Calculated properties

At the DFT (r2SCAN) level, an O atom (bonded to 2 In and 2 Zn; 3.75 Å from the defect) at interstitial H (charge +1; as a hydroxyl; nearest metals In at 2.8 Å, Zn at 2.9 Å, In at 3.0 Å, Zn at 3.0 Å and In at 3.1 Å) in a-InGaZnO4 (low density, 5.24 g/cc) (remark: such values missed their lab check; a learned potential made the glass; includes a lasting rearrangement of the glass) shows a quadrupole coupling C_Q of ¹⁷O of 3.06 MHz and a field-gradient asymmetry η of 0.56.